Calculated properties

According to harmonic transition-state theory on optB88-vdW//rev-vdW-DF2, the reaction COOH* → CO* + OH* on Ir(211) (remark: the same calculation in rev-vdW-DF2 missed its lab check on barriers) has a log10 of the forward rate constant in s⁻¹ (200 °C) of 9.6, a log10 of the forward rate constant in s⁻¹ (300 °C) of 10.3, a log10 of the forward rate constant in s⁻¹ (400 °C) of 10.8 and a log10 of the backward rate constant in s⁻¹ (300 °C, per site at unit coverages) of 0.0.